When Pb4Te3S in Pm-3m is calculated with PBE (remark: doubtful: the cell and its end members may not have kept one structure), the mixing enthalpy with respect to Fm-3m PbTe and Fm-3m PbS is 57.40 meV per atom.